First-principles data

compound  symmetry  system  functional  remark  result  experiment
In2B3N5  Fmm2  -  SCAN  doubtful  reciprocal of the direction-averaged inverse hole effective mass 1.065 m_0  -
HfTi3O8  C222  -  PBE  doubtful  reciprocal of the direction-averaged inverse hole effective mass 2.421 m_0  -
ZrGeCl6  P-31m, No. 162  -  rev-vdW-DF2  -  reciprocal of the direction-averaged inverse hole effective mass 0.887 m_0  -
MgCdAl4O8  F-43m  -  LDA  -  reciprocal of the direction-averaged inverse hole effective mass 1.051 m_0  -
TaNbSe2S2I4  -  sheet, +3% uniaxial strain in its plane, at right angles to a shortest lattice vector  PBEsol  doubtful  reciprocal of the direction-averaged inverse hole effective mass 1.522 m_0  -
AgGaSeS  I212121, No. 24  (001) biaxial strain, ε = -2%  GLLB-SC  -  reciprocal of the direction-averaged inverse hole effective mass 0.335 m_0  -
ordered ZrS1.6Se0.4  P-3m1, No. 164  in the Sn5S8Se2 lattice  PBE+D3(BJ)  -  reciprocal of the direction-averaged inverse hole effective mass 0.326 m_0  -
LuAgS2  I41/amd  +1.6% biaxial strain in the (100) plane, other dimensions held  r2SCAN  -  reciprocal of the direction-averaged inverse hole effective mass 0.572 m_0; ΔE vs. the undeformed cell 4.860 meV atom⁻¹; ⟨σ_∥⟩ (tension positive) 2.243 GPa  -
6H-SiC  -  uniaxial strain ∥ [11-20]: +0.5%  GLLB-SC  -  reciprocal of the direction-averaged inverse hole effective mass 0.689 m_0  unstrained SiC (6H, P63mc): hole mass = 1 m_e (single overall value)
GeSi2O6  C2, No. 5  +1.5% (100) biaxial strain, out-of-plane dimension fixed  AM05  doubtful  reciprocal of the direction-averaged inverse hole effective mass 3.810 m_0  -
ordered Rb0.5K0.5CaF3  Fm-3m, No. 225  ε = +3% along [001], all other strain components zero  r2SCAN+D4  doubtful  reciprocal of the direction-averaged inverse hole effective mass 3.791 m_0  -
AlB3N4  P-4m2  +3% biaxial strain in the (110) plane  GFN1-xTB (tight binding)  -  reciprocal of the direction-averaged inverse hole effective mass 1.385 m_0; ΔE vs. the undeformed cell 20.79 meV atom⁻¹; ⟨σ_∥⟩ (tension positive) 14.82 GPa  -
ScAlN2  P3m1  at 10 GPa  r2SCAN  -  reciprocal of the direction-averaged inverse hole effective mass 0.412 m_0  -
Ga3AlO6  R3  +3% biaxial strain in the (0001) plane  LDA  -  reciprocal of the direction-averaged inverse hole effective mass 1.653 m_0  -
rock-salt SrSe  -  uniaxial strain ∥ [001]: -1.2%  PBEsol  -  reciprocal of the direction-averaged inverse hole effective mass 0.399 m_0; ΔE vs. the undeformed cell 1.520 meV atom⁻¹; uniaxial normal stress (compression negative) -1.338 GPa  -
Ca2PbBr6  P-3m1  -  PBEsol  -  reciprocal of the direction-averaged inverse hole effective mass 0.917 m_0  -